Relaxed structures from a DFT study of a Ge dangling bond (backed by three Si) near the interface of SiO2 on relaxed Si0.75Ge0.25(001)

They can include metastable forms and reference structures, such as a clean host or a free molecule. Learned potentials proposed many of the starting structures, and made any amorphous part.

A reaction's end (Ge24H6NO72Si112, net moment 1 μB), relaxed in r2SCAN:
215
Lattice="10.9898 0 0 0 10.9898 0 0.0872 0.6446 30.3031" pbc="T T T"
H 2.715 8.324 0.005
O 10.602 5.238 0.105
O 10.886 0.401 0.297
O 3.451 10.932 0.35
O 5.233 9.079 0.422
Ge 1.723 7.311 0.561
Ge 6.534 1.101 0.688
Si 4.673 4.736 0.714
Si 6.551 6.269 0.748
Si 0.949 1.546 0.842
Si 9.879 10.194 0.814
Si 9.496 4.371 0.915
Si 5.737 8.222 1.748
Si 2.721 0.388 1.803
Si 5.588 2.961 1.93
Si 2.873 5.697 1.901
Si 0.108 8.502 1.926
Si 8.238 0.169 2.116
Si 10.82 2.975 2.202
Si 8.202 5.674 2.268
Si 4.162 1.597 3.241
Si 1.533 9.827 3.244
Si 1.446 4.34 3.277
Si 4.194 7.101 3.253
Si 9.687 7.16 3.326
Si 6.923 9.645 3.296
Si 9.538 1.562 3.515
Si 6.93 4.168 3.48
Ge 5.499 0.114 4.599
Si 2.815 2.973 4.639
Si 2.853 8.469 4.642
Ge 0.062 0.136 4.67
Ge 5.495 5.647 4.68
Ge 0.049 5.701 4.668
Si 8.34 8.444 4.732
Si 8.274 2.915 4.892
Ge 6.867 1.489 6.135
Ge 1.451 1.582 6.059
Si 4.128 4.294 6.096
Si 9.684 4.323 6.125
Ge 6.944 7.038 6.084
Ge 1.458 7.101 6.066
Si 4.157 9.791 6.077
Si 9.679 9.787 6.117
Si 2.817 0.171 7.448
Si 5.535 8.443 7.433
Si 0.059 2.947 7.453
Si 5.495 2.928 7.464
Si 2.794 5.674 7.452
Si 8.313 5.664 7.481
Si 0.048 8.435 7.475
Si 8.316 11.141 7.479
Si 4.142 1.565 8.822
Si 9.669 1.571 8.802
Si 1.436 4.293 8.806
Si 6.931 4.269 8.801
Si 4.159 7.072 8.785
Si 9.651 7.066 8.822
Si 1.449 9.79 8.814
Si 6.927 9.778 8.802
Si 8.32 2.933 10.172
Si 2.807 2.953 10.175
Ge 11.01 5.64 10.18
Ge 5.521 5.66 10.156
Si 2.822 8.43 10.18
Si 8.282 8.439 10.168
Ge 0.051 11.167 10.191
Ge 5.543 11.165 10.184
Si 9.63 9.781 11.546
Ge 1.457 1.603 11.611
Ge 6.956 1.587 11.606
Si 4.15 4.294 11.569
Si 9.644 4.267 11.595
Ge 1.44 7.029 11.575
Ge 6.913 7.065 11.577
Si 4.174 9.782 11.575
Si 5.553 3.007 12.947
Si 8.281 5.652 12.93
Si 10.973 8.395 12.878
Si 2.861 11.176 12.941
Si 0.046 2.967 13.001
Si 2.788 5.608 12.975
Si 5.506 8.42 12.97
Si 8.333 11.152 12.962
Si 1.378 9.78 14.13
Si 4.257 1.597 14.288
Si 9.66 1.592 14.322
Si 6.877 4.404 14.35
Si 4.082 7.045 14.301
Si 9.656 6.983 14.274
Si 6.971 9.74 14.281
Si 1.444 4.27 14.424
Si 8.286 3.016 15.622
Si 2.645 8.418 15.556
Si 8.34 8.373 15.642
Ge 0.079 11.138 15.626
Si 2.828 2.826 15.74
Ge 5.68 11.172 15.651
Ge 0.065 5.726 15.801
Ge 5.466 5.81 15.784
Ge 3.749 10.145 16.697
Si 2.01 0.818 16.835
Si 10.119 9.34 16.843
Si 7.11 1.581 17
Si 0.88 7.701 16.962
Si 4.2 4.237 17.076
Si 6.887 7.249 17.132
Ge 9.744 4.142 17.167
H 10.748 3.08 17.632
O 8.35 0.968 17.921
O 7.518 6.126 18.123
H 3.935 9.743 18.149
O 3.265 5.065 18.195
O 6.308 8.399 18.173
Si 5.466 2.626 18.267
O 9.728 9.765 18.399
O 1.839 0.672 18.504
O 1.109 7.595 18.617
O 4.338 1.502 18.686
Si 8.727 5.417 18.922
Si 8.832 10.933 19.068
O 0.855 5.109 19.324
Si 2.894 1.505 19.411
O 2.22 2.954 19.398
Si 2.348 4.529 19.418
O 9.746 6.586 19.442
Si 6.451 9.059 19.644
O 6.083 3.128 19.685
Si 0.357 6.612 19.659
O 7.476 10.301 19.688
O 9.71 0.702 20.219
O 5 9.586 20.177
O 8.072 4.732 20.25
Si 6.619 4.21 20.735
O 5.529 5.402 20.829
O 6.979 7.979 20.751
O 3.138 1.06 20.936
O 2.955 4.914 20.859
O 3.78 7.378 20.878
O 0.742 6.934 21.193
Si 4.105 5.885 21.4
Si 4.185 8.858 21.381
Si 10.262 11.299 21.691
O 2.865 9.652 21.848
O 9.962 9.723 21.866
O 0.856 0.491 21.966
Si 2.44 11.199 22.11
O 6.768 3.466 22.156
Si 6.729 8.021 22.354
O 5.258 8.675 22.61
Si 0.439 6.652 22.748
O 9.448 1.125 22.824
O 6.854 6.526 22.936
O 4.054 5.841 23.013
O 10.934 5.157 23.134
O 7.826 8.909 23.123
O 10.131 7.502 23.16
Si 9.433 8.932 23.158
O 2.993 0.601 23.579
O 1.761 6.987 23.63
Si 6.351 3.103 23.666
O 4.992 2.251 23.754
Si 9.062 1.841 24.216
Si 3.11 6.322 24.237
O 7.493 2.161 24.288
O 9.909 3.184 24.358
Si 10.04 4.773 24.433
Si 7.046 5.877 24.404
O 6.211 4.489 24.502
O 9.854 9.588 24.54
Si 3.934 1.397 24.623
O 8.602 5.501 24.552
O 2.793 5.032 25.144
O 3.898 7.402 25.147
O 3.014 2.438 25.443
O 9.372 0.942 25.52
O 6.502 6.956 25.498
O 4.668 11.437 25.731
O 10.825 5.163 25.787
Si 10.058 10.509 25.805
O 0.663 10.66 26.014
Si 3.144 3.861 26.181
Si 5.132 7.521 26.194
O 5.217 9.061 26.692
O 4.592 4.038 26.885
Si 4.491 10.472 27.034
O 9.392 9.848 27.131
O 2.91 10.286 27.307
O 2.127 3.899 27.41
Si 10.558 5.14 27.37
Si 1.423 10.87 27.424
O 4.875 6.594 27.496
O 9.052 5.652 27.71
O 1.323 1.437 27.783
O 10.687 3.621 27.986
Si 5.117 5.076 28.009
O 0.643 6.169 28.023
O 6.691 4.688 28.156
Si 1.163 2.955 28.271
O 5.087 11.099 28.436
H 7.065 2.305 28.479
O 0.621 10.014 28.538
Si 10.053 9.538 28.575
Si 7.93 5.464 28.854
H 8.082 1.102 29.019
O 10.07 7.995 28.992
N 7.656 2 29.248
H 8.382 2.709 29.375
O 4.404 4.927 29.448
Si 0.305 6.981 29.394
O 7.362 6.833 29.522
O 9.229 10.373 29.694
O 1.553 3.023 29.826
O 8.542 4.476 30.02
Si 5.005 11.171 30.085

A reaction's end (Ge24H6NO72Si112, net moment 1 μB), relaxed in r2SCAN:
215
Lattice="10.9898 0 0 0 10.9898 0 0.0872 0.6446 30.3031" pbc="T T T"
H 2.751 8.314 0.019
O 10.657 5.201 0.128
O 10.945 0.371 0.302
O 5.348 9.159 0.447
O 3.384 10.794 0.406
Ge 1.75 7.306 0.563
Si 4.718 4.775 0.741
Si 0.98 1.538 0.842
Si 6.606 6.32 0.764
Si 9.909 10.205 0.836
Si 9.501 4.371 0.911
Si 2.725 0.37 1.832
Si 5.806 8.28 1.756
Si 5.665 2.9 1.875
Si 2.905 5.728 1.941
Si 0.151 8.5 1.957
Si 8.335 0.227 2.185
Si 10.847 2.976 2.195
Si 8.242 5.692 2.283
Si 4.201 1.611 3.219
Si 1.47 4.343 3.28
Si 4.248 7.136 3.266
Si 6.97 9.71 3.297
Si 1.558 9.827 3.29
Si 9.722 7.164 3.35
Si 6.971 4.147 3.45
Si 9.624 1.569 3.567
Ge 5.526 0.143 4.617
Si 2.849 2.964 4.641
Ge 0.133 0.143 4.744
Ge 5.545 5.646 4.679
Ge 0.085 5.704 4.693
Si 2.895 8.469 4.681
Si 8.366 8.471 4.742
Si 8.309 2.924 4.905
Ge 6.899 1.502 6.148
Ge 1.511 1.599 6.102
Si 4.161 4.299 6.094
Si 9.712 4.332 6.147
Ge 6.98 7.046 6.087
Ge 1.49 7.103 6.087
Si 4.197 9.806 6.1
Si 9.706 9.797 6.144
Si 5.571 8.441 7.448
Si 2.858 0.181 7.484
Si 8.335 0.16 7.502
Si 5.526 2.935 7.478
Si 0.09 2.951 7.477
Si 2.825 5.676 7.468
Si 8.339 5.678 7.5
Si 0.079 8.437 7.498
Si 4.18 1.574 8.85
Si 9.694 1.575 8.82
Si 1.463 4.3 8.825
Si 6.955 4.279 8.816
Si 4.189 7.072 8.799
Si 9.678 7.071 8.844
Si 1.476 9.797 8.834
Si 6.953 9.779 8.822
Si 8.34 2.936 10.185
Si 2.829 2.954 10.195
Ge 0.043 5.642 10.198
Ge 5.544 5.664 10.175
Si 2.844 8.428 10.193
Si 8.305 8.441 10.19
Ge 0.074 11.169 10.211
Ge 5.571 11.166 10.207
Ge 1.475 1.605 11.627
Ge 6.98 1.589 11.62
Si 4.169 4.298 11.584
Si 9.663 4.269 11.607
Ge 1.459 7.031 11.588
Ge 6.933 7.067 11.594
Si 4.193 9.782 11.586
Si 9.652 9.783 11.564
Si 8.299 5.651 12.942
Si 10.991 8.392 12.894
Si 0.059 2.966 13.014
Si 5.569 3.004 12.957
Si 2.8 5.607 12.987
Si 5.521 8.421 12.982
Si 2.875 11.171 12.953
Si 8.352 11.153 12.976
Si 1.392 9.777 14.145
Si 4.271 1.591 14.294
Si 9.674 1.591 14.337
Si 4.091 7.046 14.307
Si 9.672 6.979 14.287
Si 6.986 9.741 14.289
Si 1.452 4.271 14.433
Si 6.891 4.4 14.355
Si 8.295 3.013 15.63
Si 2.655 8.412 15.57
Si 8.349 8.37 15.645
Ge 0.085 11.131 15.638
Si 2.832 2.814 15.734
Ge 5.692 11.168 15.658
Ge 0.074 5.721 15.818
Ge 5.471 5.802 15.776
Ge 3.762 10.141 16.7
Si 2.02 0.808 16.838
Si 10.123 9.334 16.855
Si 7.114 1.58 17.007
Si 0.888 7.698 16.979
Si 4.196 4.231 17.058
Si 6.88 7.247 17.12
Ge 9.746 4.136 17.177
H 10.746 3.069 17.64
O 8.35 0.966 17.929
O 7.51 6.117 18.099
O 3.247 5.069 18.154
O 6.287 8.391 18.154
H 3.946 9.747 18.153
Si 5.459 2.629 18.256
O 9.72 9.759 18.404
O 1.849 0.651 18.503
O 1.113 7.593 18.633
O 4.341 1.501 18.686
Si 8.716 5.423 18.915
Si 8.817 10.921 19.078
O 2.21 2.947 19.344
O 0.835 5.1 19.279
Si 2.893 1.504 19.408
Si 2.33 4.523 19.377
O 9.737 6.597 19.409
Si 6.427 9.046 19.631
O 6.077 3.168 19.653
Si 0.344 6.597 19.654
O 7.45 10.288 19.669
O 9.68 0.675 20.24
O 8.055 4.763 20.247
O 4.977 9.573 20.162
Si 6.594 4.245 20.718
O 6.958 7.959 20.724
O 2.936 4.901 20.815
O 5.497 5.431 20.805
O 3.128 1.081 20.937
O 3.72 7.382 20.854
O 0.706 6.868 21.197
Si 4.062 5.89 21.373
Si 4.155 8.851 21.368
Si 10.245 11.291 21.716
O 2.853 9.669 21.839
O 0.841 0.511 21.939
O 9.983 9.713 21.921
O 6.735 3.486 22.123
Si 2.42 11.216 22.106
Si 6.711 7.998 22.331
O 5.232 8.636 22.584
O 9.43 1.122 22.837
Si 0.375 6.598 22.752
O 6.868 6.507 22.911
O 3.991 5.83 22.981
O 10.05 7.442 23.118
O 7.792 8.918 23.081
O 10.884 5.1 23.154
Si 9.398 8.896 23.174
O 2.943 0.62 23.58
Si 6.301 3.11 23.625
O 1.692 6.968 23.624
O 4.949 2.248 23.678
Si 8.999 1.81 24.234
O 7.447 2.183 24.239
Si 3.059 6.321 24.213
O 9.895 3.118 24.447
Si 7.02 5.85 24.384
O 6.139 4.492 24.461
Si 10.009 4.713 24.469
Si 3.912 1.423 24.598
O 8.562 5.429 24.565
O 9.789 9.466 24.601
O 2.751 5.054 25.147
O 3.869 7.415 25.078
O 3.03 2.484 25.428
O 9.187 0.841 25.502
O 6.475 6.943 25.456
O 4.65 11.467 25.693
O 10.808 5.144 25.801
Si 9.938 10.458 25.828
O 0.53 10.725 25.992
Si 5.104 7.538 26.121
Si 3.146 3.896 26.185
O 5.215 9.086 26.551
O 4.578 4.13 26.892
Si 4.418 10.44 26.936
O 2.822 10.213 27.085
O 9.343 9.786 27.178
O 2.133 3.891 27.417
Si 10.576 5.114 27.39
Si 1.381 10.857 27.354
O 4.822 6.678 27.457
O 9.092 5.665 27.744
O 1.381 1.413 27.78
O 10.709 3.597 28.007
Si 5.104 5.178 28.005
O 0.682 6.135 28.033
O 6.679 4.842 28.129
Si 1.186 2.927 28.269
O 4.887 10.944 28.406
O 0.62 9.997 28.499
Si 10.061 9.5 28.595
Si 7.941 5.509 28.86
O 10.113 7.959 29.018
N 7.733 1.861 29.224
H 8.447 2.568 29.322
H 5.28 2.923 29.255
H 8.135 0.944 29.361
Si 0.341 6.943 29.401
O 4.394 5.128 29.463
O 7.415 6.897 29.552
O 1.594 2.997 29.826
O 9.274 10.291 29.766
O 8.517 4.525 30.044
Si 4.931 11.16 30.027
Ge 6.205 2.137 30.2

A reaction's end (Ge24H6NO72Si112, net moment 1 μB), relaxed in r2SCAN:
215
Lattice="10.9898 0 0 0 10.9898 0 0.0872 0.6446 30.3031" pbc="T T T"
H 2.713 8.337 0.032
O 10.592 5.244 0.128
O 10.91 0.384 0.297
O 5.315 9.143 0.415
O 3.515 10.963 0.376
Ge 6.6 1.261 0.585
Ge 1.707 7.318 0.552
Si 4.673 4.724 0.719
Si 6.559 6.273 0.735
Si 0.96 1.536 0.833
Si 9.856 10.207 0.778
Si 9.478 4.347 0.897
Si 5.772 8.25 1.724
Si 2.741 0.402 1.797
Si 2.862 5.713 1.903
Si 0.096 8.508 1.925
Si 8.202 0.234 2.048
Si 5.573 2.935 1.969
Si 10.824 2.97 2.19
Si 8.194 5.66 2.268
Si 4.207 7.12 3.238
Si 1.534 9.831 3.236
Si 4.137 1.611 3.275
Si 1.437 4.342 3.275
Si 9.678 7.152 3.321
Si 6.938 9.686 3.271
Si 9.528 1.558 3.49
Si 6.915 4.17 3.491
Ge 5.501 0.125 4.608
Si 2.854 8.467 4.646
Ge 0.066 0.144 4.672
Si 2.787 2.97 4.668
Ge 0.045 5.704 4.675
Ge 5.493 5.665 4.695
Si 8.329 8.458 4.722
Si 8.271 2.912 4.892
Ge 6.867 1.492 6.142
Ge 1.431 1.586 6.081
Si 4.121 4.301 6.103
Si 9.677 4.324 6.13
Ge 1.457 7.101 6.068
Ge 6.941 7.055 6.087
Si 4.158 9.795 6.081
Si 9.677 9.789 6.115
Si 5.534 8.446 7.447
Si 2.809 0.176 7.456
Si 0.046 2.95 7.475
Si 5.495 2.93 7.472
Si 2.788 5.681 7.466
Si 8.306 5.673 7.486
Si 0.049 8.437 7.48
Si 8.311 11.142 7.487
Si 4.141 1.566 8.831
Si 9.66 1.569 8.817
Si 1.432 4.297 8.819
Si 6.927 4.274 8.81
Si 4.159 7.072 8.798
Si 9.651 7.067 8.829
Si 1.446 9.791 8.824
Si 6.926 9.779 8.815
Si 8.313 2.933 10.184
Si 2.805 2.952 10.186
Ge 11.008 5.643 10.193
Ge 5.519 5.661 10.17
Si 2.819 8.429 10.191
Si 8.282 8.438 10.18
Ge 0.05 11.167 10.204
Ge 5.543 11.167 10.196
Ge 1.456 1.6 11.619
Ge 6.954 1.587 11.619
Si 4.15 4.292 11.58
Si 9.645 4.265 11.603
Ge 1.44 7.027 11.587
Ge 6.915 7.063 11.586
Si 4.174 9.78 11.583
Si 9.632 9.779 11.558
Si 8.283 5.648 12.937
Si 10.975 8.393 12.893
Si 2.862 11.174 12.949
Si 0.048 2.964 13.01
Si 5.552 3.006 12.961
Si 2.789 5.606 12.987
Si 5.508 8.418 12.979
Si 8.335 11.151 12.973
Si 1.383 9.778 14.141
Si 4.257 1.592 14.298
Si 9.665 1.588 14.334
Si 4.09 7.04 14.312
Si 9.658 6.975 14.283
Si 6.973 9.738 14.289
Si 1.446 4.265 14.433
Si 6.882 4.403 14.359
Si 8.291 3.014 15.629
Si 2.651 8.413 15.562
Si 8.341 8.368 15.645
Ge 0.084 11.134 15.639
Si 2.83 2.82 15.749
Ge 5.681 11.168 15.659
Ge 0.065 5.716 15.81
Ge 5.478 5.808 15.795
Ge 3.755 10.136 16.708
Si 2.018 0.813 16.849
Si 10.125 9.326 16.841
Si 7.12 1.572 17.003
Si 0.887 7.691 16.964
Si 4.215 4.225 17.076
Si 6.898 7.248 17.149
Ge 9.751 4.13 17.179
H 10.758 3.063 17.628
O 8.369 0.942 17.895
O 7.539 6.118 18.123
O 3.296 5.066 18.192
O 6.326 8.392 18.196
H 3.948 9.73 18.157
Si 5.479 2.614 18.274
O 9.727 9.735 18.396
O 1.853 0.667 18.515
O 1.118 7.585 18.615
O 4.357 1.482 18.686
Si 8.738 5.407 18.936
Si 8.848 10.921 19.059
O 0.879 5.093 19.293
Si 2.916 1.496 19.421
O 2.259 2.951 19.388
Si 2.376 4.527 19.415
O 9.767 6.566 19.449
O 6.079 3.142 19.684
Si 0.38 6.589 19.657
Si 6.468 9.063 19.666
O 7.487 10.31 19.689
O 9.745 0.697 20.181
O 5.015 9.591 20.187
O 8.076 4.726 20.258
Si 6.621 4.209 20.75
O 7.001 7.995 20.781
O 3.157 1.059 20.945
O 2.973 4.918 20.855
O 5.541 5.407 20.853
O 3.801 7.385 20.884
O 0.791 6.884 21.185
Si 4.113 5.893 21.415
Si 4.2 8.864 21.395
Si 10.272 11.313 21.671
O 2.875 9.653 21.851
O 9.951 9.744 21.861
O 0.867 0.488 21.95
Si 2.448 11.2 22.117
O 6.77 3.451 22.157
Si 6.743 8.036 22.387
O 5.269 8.692 22.625
Si 0.436 6.626 22.737
O 9.453 1.184 22.756
O 4.036 5.858 23.025
O 6.853 6.54 22.963
O 10.088 7.457 23.038
Si 9.452 8.912 23.142
O 10.943 5.136 23.154
O 7.841 8.926 23.157
O 2.99 0.603 23.586
O 1.736 7.003 23.639
Si 6.362 3.08 23.672
O 4.992 2.246 23.752
Si 9.066 1.824 24.19
Si 3.09 6.343 24.249
O 7.493 2.111 24.261
O 9.885 3.179 24.378
Si 7.05 5.871 24.425
O 6.235 4.472 24.501
Si 10.038 4.763 24.452
O 9.977 9.467 24.533
Si 3.933 1.403 24.63
O 8.614 5.522 24.566
O 2.772 5.054 25.153
O 3.887 7.423 25.154
O 9.434 0.85 25.403
O 3.013 2.458 25.429
O 6.483 6.935 25.522
O 4.65 11.443 25.743
O 10.834 5.147 25.8
Si 10.118 10.45 25.768
O 0.714 10.634 26.018
Si 3.141 3.875 26.177
Si 5.12 7.531 26.207
O 5.236 9.072 26.695
O 4.588 4.068 26.873
O 9.429 9.815 27.096
Si 4.508 10.481 27.053
O 2.933 10.262 27.346
O 2.14 3.892 27.419
Si 10.565 5.113 27.382
Si 1.449 10.852 27.438
O 4.836 6.617 27.515
O 9.066 5.633 27.725
O 1.356 1.421 27.793
N 7.88 1.926 27.805
H 6.975 2.363 27.914
H 7.796 0.943 28.029
O 10.709 3.603 28.002
Si 5.107 5.095 28.007
O 0.653 6.143 28.039
O 6.675 4.728 28.138
Si 1.181 2.939 28.273
O 5.103 11.12 28.442
H 8.518 2.35 28.467
O 0.63 10.003 28.547
Si 10.06 9.528 28.555
Si 7.933 5.429 28.854
O 10.075 7.984 28.98
Si 0.293 6.966 29.391
O 4.405 4.931 29.457
O 7.383 6.815 29.53
O 9.235 10.343 29.68
O 1.576 3.015 29.831
O 8.531 4.447 30.023
Si 5.086 11.25 30.086

A reaction's end (Ge24H6NO72Si112, net moment 1 μB), relaxed in r2SCAN:
215
Lattice="10.9898 0 0 0 10.9898 0 0.0872 0.6446 30.3031" pbc="T T T"
H 2.759 8.3 -0.003
O 10.643 5.204 0.104
Ge 6.245 1.394 0.234
O 10.934 0.381 0.297
O 3.325 10.822 0.366
O 5.327 9.232 0.474
Ge 1.753 7.305 0.561
Si 4.691 4.805 0.698
Si 6.577 6.344 0.732
Si 0.956 1.556 0.84
Si 9.947 10.172 0.831
Si 9.476 4.388 0.886
H 7.413 0.779 1.369
Si 5.789 8.293 1.747
Si 2.698 0.38 1.826
Si 5.575 3.011 1.892
Si 2.901 5.725 1.913
Si 0.166 8.492 1.942
Si 10.821 2.994 2.183
Si 8.47 0.065 2.329
Si 8.221 5.713 2.258
Si 4.194 1.6 3.21
Si 1.472 4.338 3.265
Si 4.247 7.127 3.25
Si 9.725 7.161 3.337
Si 1.555 9.824 3.285
Si 6.979 4.163 3.447
Si 6.969 9.635 3.353
Si 9.659 1.585 3.603
Ge 5.538 0.14 4.605
Si 2.848 2.96 4.633
Ge 5.543 5.646 4.676
Ge 0.088 5.699 4.678
Si 2.901 8.467 4.666
Ge 0.144 0.142 4.755
Si 8.379 8.429 4.772
Si 8.311 2.932 4.904
Ge 6.906 1.5 6.144
Ge 1.53 1.589 6.113
Si 4.164 4.292 6.087
Si 9.723 4.328 6.145
Ge 6.986 7.019 6.109
Ge 1.494 7.099 6.076
Si 4.207 9.8 6.089
Si 9.714 9.788 6.147
Si 5.577 8.436 7.445
Si 2.877 0.17 7.487
Si 0.099 2.946 7.474
Si 5.529 2.929 7.473
Si 2.828 5.671 7.459
Si 8.351 5.657 7.512
Si 0.088 8.431 7.497
Si 8.343 11.145 7.499
Si 9.702 1.57 8.818
Si 1.471 4.295 8.822
Si 6.962 4.263 8.82
Si 4.193 7.067 8.794
Si 9.687 7.065 8.844
Si 1.487 9.789 8.834
Si 6.959 9.775 8.82
Si 4.192 1.567 8.85
Si 2.838 2.949 10.191
Si 8.348 2.925 10.19
Ge 0.053 5.637 10.199
Ge 5.551 5.658 10.171
Si 2.853 8.421 10.195
Si 8.313 8.437 10.187
Ge 0.083 11.164 10.208
Ge 5.582 11.162 10.21
Ge 1.484 1.6 11.625
Ge 6.99 1.581 11.627
Si 4.177 4.293 11.582
Si 9.671 4.265 11.608
Ge 1.467 7.025 11.591
Ge 6.94 7.062 11.591
Si 4.202 9.777 11.587
Si 9.66 9.778 11.563
Si 8.306 5.647 12.942
Si 10.998 8.388 12.894
Si 0.068 2.962 13.013
Si 5.577 3 12.957
Si 2.808 5.602 12.987
Si 5.529 8.416 12.983
Si 8.362 11.146 12.98
Si 2.883 11.167 12.952
Si 1.398 9.774 14.145
Si 4.278 1.589 14.294
Si 9.682 1.587 14.337
Si 4.099 7.043 14.308
Si 9.677 6.977 14.289
Si 6.994 9.735 14.293
Si 1.46 4.266 14.434
Si 6.897 4.398 14.356
Si 8.301 3.009 15.63
Si 2.662 8.409 15.57
Ge 0.093 11.129 15.639
Si 2.84 2.812 15.737
Si 8.356 8.365 15.653
Ge 5.699 11.166 15.658
Ge 0.08 5.718 15.819
Ge 5.478 5.8 15.778
Ge 3.769 10.138 16.701
Si 2.028 0.806 16.839
Si 10.13 9.335 16.859
Si 7.118 1.579 17.008
Si 0.894 7.697 16.979
Si 4.202 4.231 17.062
Si 6.886 7.241 17.127
Ge 9.751 4.132 17.178
H 10.753 3.067 17.64
O 8.352 0.964 17.933
O 7.509 6.107 18.109
O 3.253 5.068 18.161
O 6.295 8.384 18.164
H 3.956 9.744 18.153
Si 5.466 2.629 18.26
O 9.733 9.764 18.41
O 1.854 0.653 18.504
O 1.116 7.591 18.633
O 4.347 1.501 18.688
Si 8.719 5.414 18.919
Si 8.823 10.922 19.081
O 0.841 5.099 19.289
Si 2.899 1.504 19.409
O 2.216 2.948 19.353
Si 2.336 4.524 19.384
O 9.738 6.591 19.411
Si 6.433 9.044 19.638
O 6.079 3.162 19.663
Si 0.346 6.597 19.654
O 7.461 10.282 19.677
O 9.679 0.685 20.246
O 4.983 9.577 20.164
O 8.061 4.754 20.256
Si 6.601 4.237 20.728
O 6.955 7.96 20.741
O 2.943 4.903 20.823
O 5.507 5.425 20.822
O 3.134 1.078 20.938
O 3.734 7.381 20.85
O 0.703 6.878 21.198
Si 4.07 5.892 21.379
Si 4.155 8.854 21.364
Si 10.246 11.305 21.72
O 2.844 9.664 21.827
O 0.843 0.515 21.939
O 9.972 9.731 21.931
O 6.739 3.476 22.136
Si 2.421 11.211 22.1
Si 6.702 8.01 22.346
O 5.223 8.651 22.591
Si 0.364 6.606 22.749
O 9.443 1.144 22.847
O 6.85 6.523 22.94
O 3.993 5.846 22.987
O 10.856 5.112 23.144
O 10.046 7.459 23.122
O 7.783 8.931 23.095
Si 9.39 8.909 23.181
O 2.949 0.604 23.576
Si 6.303 3.107 23.638
O 1.681 6.96 23.628
O 4.95 2.245 23.699
Si 9.005 1.826 24.244
Si 3.052 6.324 24.216
O 7.446 2.175 24.258
Si 7.001 5.862 24.41
O 9.877 3.147 24.464
O 6.14 4.49 24.471
Si 9.994 4.741 24.473
Si 3.904 1.411 24.601
O 8.549 5.459 24.59
O 9.778 9.48 24.61
O 2.767 5.045 25.142
O 3.84 7.432 25.087
O 3.005 2.463 25.425
O 9.217 0.864 25.518
O 6.435 6.94 25.49
O 4.638 11.45 25.7
O 10.816 5.178 25.788
Si 9.948 10.465 25.837
O 0.546 10.699 26.008
Si 3.142 3.878 26.177
Si 5.059 7.531 26.151
O 5.178 9.073 26.62
O 4.586 4.073 26.874
Si 4.413 10.455 26.969
O 9.328 9.814 27.187
O 2.824 10.249 27.172
O 2.133 3.899 27.413
Si 10.581 5.154 27.378
Si 1.365 10.873 27.386
O 4.739 6.638 27.461
O 9.099 5.707 27.729
O 1.334 1.437 27.773
O 10.699 3.635 27.994
O 6.689 4.904 28.049
Si 5.099 5.14 27.975
O 0.687 6.171 28.023
Si 1.168 2.953 28.267
O 4.938 11.023 28.409
H 7.36 1.327 28.482
O 0.593 10.022 28.526
Si 10.033 9.524 28.613
Si 7.934 5.542 28.83
N 7.306 2.182 29.017
O 10.1 7.979 29.025
H 8.191 2.665 29.051
O 4.436 4.975 29.443
Si 0.334 6.965 29.399
O 7.405 6.924 29.529
O 1.573 3.015 29.823
O 9.241 10.319 29.777
O 8.494 4.543 30.013
Si 4.888 11.212 30.033
